Computed values

When a substitutional rhenium impurity at the nickel site (Re_Ni) in nickel silicide (Ni₃Si) (Pm-3m) (Δμ_i ≤ 0 and vacancy E_f ≥ 0 as the only bounds on the rich limits, no limits from other compounds) is calculated with RPBE on r²SCAN geometries (remark: not checked against measurements), the solution energy (Ni-rich, Re from bulk Re) is 1.50 eV and the solution energy (Si-rich, Re from bulk Re) is 0.93 eV.
When Ir on N's site in WN (Pm-3m) is calculated with DFT-r2SCAN (remark: not checked against measurements), the solution energy (against bulk Ir and N2) is 4.27 eV.
When interstitial Re in Ta5N6 (P63/mcm) is calculated with RPBE on r²SCAN geometries (remark: not checked against measurements), the solution energy (against bulk Re) is 4.62 eV.
We ran PBEsol on rescaled r²SCAN geometries on C trapped at a vacancy of Mo in Mo3Si (Pm-3n) (C next to 1 Si and 5 Mo, including the vacancy's formation, C taken from CH4 with release of H2, removed Mo referred to the pure element) (remark: not checked against measurements) and found that its solution energy (without zero-point energy) is 4.79 eV and its solution energy (with zero-point energy from r2SCAN) is 4.20 eV.
When interstitial Zn in Ti2AlC (P63/mmc) is calculated with PBEsol on r²SCAN geometries (remark: not checked against measurements), the solution energy (against bulk Zn) is 0.47 eV.
When a substitutional zirconium impurity at the scandium site (Zr_Sc) in ScAl intermetallic (Pm-3m) is calculated with optB86b-vdW on r²SCAN geometries (remark: not checked against measurements), the solution energy (against bulk Zr and bulk Sc) is 0.28 eV.
When one N2 molecule in BSG (Si₃₀B₈O₇₂, B:Si = 4:15) (most stable location in one simulation box, center-to-nearest-atom distance in undisturbed glass: 3.4 Å, shortest contact: N···O 3.21 Å) is calculated with r²SCAN on r²SCAN+rVV10 geometries (remark: not checked against measurements; the glass is a bond-switching model), the solution energy (from the free gas, negative if bound) is -0.08 eV.
We ran r²SCAN+rVV10 on r²SCAN geometries on an Co atom dissolved interstitially in amorphous GeO₂ (total charge +3, E_F halfway between the band edges, sample mean over cells with the metal at each cell's lowest-energy site) (remark: not checked against measurements; a learned potential made the glass) and found that its solution energy (against bulk Co) is 2.50 eV and its solution energy (against a free Co atom) is -2.40 eV.
We ran DFT-r2SCAN on an extra Ni atom in amorphous GeS2 (charge +1, Fermi level at mid-gap, mean over cells' lowest sites) (remark: not checked against measurements; a learned potential made the glass; the guest binds to a flaw of the glass in some cells; charge or spin leaves the guest in some cells) and found that its solution energy (against bulk Ni) is 0.37 eV and its solution energy (against a free Ni atom) is -4.22 eV.
When a substitutional rhenium impurity at the aluminum site (Re_Al) in TiAl₃ intermetallic (I4/mmm) (lowest-energy inequivalent site, rich limits bounded by the elemental phases or spontaneous vacancy formation, competing compounds not considered) is calculated with PBEsol on r²SCAN geometries (remark: not checked against measurements), the solution energy (Ti-rich, Re from bulk Re) is 0.46 eV and the solution energy (Al-rich, Re from bulk Re) is 1.00 eV.
When the bound O–vacancy pair, with the vacancy on the Ti site, in Ti₂CN (I4₁/amd) (O coordinated to 5 Ti, host C displaced off-site, vacancy formation energy included, O from H₂O releasing H₂, removed Ti referenced to elemental Ti) is calculated with DFT-r2SCAN (remark: not checked against measurements), the solution energy (without zero-point energy) is 4.67 eV and the solution energy (with zero-point energy) is 4.44 eV.
We ran RPBE on r²SCAN geometries on interstitial Ir in W (Pm-3n) (remark: not checked against measurements) and found that its solution energy (against bulk Ir) is 6.51 eV.
When one H2O molecule in Na₂Si₂O₅ (amorphous) (most stable location in one simulation box, center-to-nearest-atom distance in undisturbed glass: 1.42 Å, shortest contact: H···O 1.56 Å) is calculated with PBE0-D3(BJ) on r²SCAN+rVV10 geometries (remark: not checked against measurements; a learned potential made the glass; bonds of the glass change; for the intact gas, which may also react with the glass), the solution energy (from the free gas, negative if bound) is -1.33 eV.
When Hf on Al's site in Ta2AlC (P63/mmc) is calculated with PBEsol on r²SCAN geometries (remark: not checked against measurements), the solution energy (against bulk Hf and bulk Al) is 0.78 eV.
We ran PBEsol on r²SCAN geometries on a substitutional nickel impurity at the rhodium site (Ni_Rh) in RhAl intermetallic (Pm-3m) (remark: not checked against measurements) and found that its solution energy (against bulk Ni and bulk Rh) is 1.17 eV.
When an isolated Ni atom dissolved in borosilicate glass (B/Si = 4/15) (total charge +1, E_F halfway between the band edges, sample mean over cells with the metal at each cell's lowest-energy site) is calculated with HSE06 on r²SCAN geometries (remark: not checked against measurements; the glass is a bond-switching model), the solution energy (against a free Ni atom) is -1.97 eV.
We ran PBEsol on r²SCAN geometries on Co on Ir's site in IrO2 (P42/mnm) (remark: not checked against measurements) and found that its solution energy (against bulk Co and bulk Ir) is -0.36 eV.
We ran DFT-r2SCAN on an Pd atom dissolved interstitially in amorphous Ru₄₆W₂₈N₂₆ (initially placed in the largest voids and relaxed, averaged over sites) (remark: not checked against measurements; a learned potential made the glass; the glass settled further at some sites) and found that its solution energy (against bulk Pd) is 0.48 eV.
When a substitutional antimony impurity at the tantalum site (Sb_Ta) in tantalum carbide (Ta₂C) (P-3m1) is calculated with RPBE on r²SCAN geometries (remark: not checked against measurements), the solution energy (against bulk Sb and bulk Ta) is 4.01 eV.
We ran RPBE on r²SCAN geometries on a substitutional sodium impurity at the titanium site (Na_Ti) in titanium nitride (Ti₂N) (P4₂/mnm) (Δμ_i ≤ 0 and vacancy E_f ≥ 0 as the only bounds on the rich limits, no limits from other compounds) (remark: not checked against measurements) and found that its solution energy (Ti-rich, Na from bulk Na) is 3.66 eV and its solution energy (N-rich, Na from bulk Na) is 1.88 eV.
When a boron interstitial defect (Bᵢ) in palladium silicide (Pd₂Si) (P-62m) (stablest configuration, B reservoir: α-rhombohedral B) is calculated with PBEsol on rescaled r²SCAN geometries (remark: not checked against measurements), the solution energy (without zero-point energy) is 0.99 eV.
We ran optB86b-vdW on r²SCAN geometries on a substitutional tin impurity at the tantalum site (Sn_Ta) in tantalum nitride (Ta₄N₅) (I4/m) (Δμ_i ≤ 0 and vacancy E_f ≥ 0 as the only bounds on the rich limits, no limits from other compounds) (remark: not checked against measurements) and found that its solution energy (Ta-rich, Sn from bulk Sn) is 5.40 eV and its solution energy (N-rich, Sn from bulk Sn) is 2.85 eV.
We ran PBE0-D3(BJ) on r²SCAN+rVV10 geometries on one CO molecule in amorphous TiSi2O6 (at one cell's lowest site, centred 3.06 Å from the nearest atom of the undisturbed glass, closest contact C to O 2.88 Å) (remark: not checked against measurements; a learned potential made the glass) and found that its solution energy (from the free gas, negative if bound) is -0.34 eV.
When a substitutional palladium impurity at the carbon site (Pd_C) in molybdenum carbide (MoC) (P-6m2) (Δμ_i ≤ 0 and vacancy E_f ≥ 0 as the only bounds on the rich limits, no limits from other compounds) is calculated with RPBE on r²SCAN geometries (remark: not checked against measurements), the solution energy (Mo-rich, Pd from bulk Pd) is 6.35 eV and the solution energy (C-rich, Pd from bulk Pd) is 6.72 eV.